Crystal & Symmetry & System & Method & Principal value of the isotropic elastic dipole tensor, P, for q = +1 and E_F = E_VBM (positive = expansive) [eV] \\
\hline
zinc-blende InP & F-43m & S on P's site, in its lowest form at each charge & DD-r2SCAN & 1.1 \\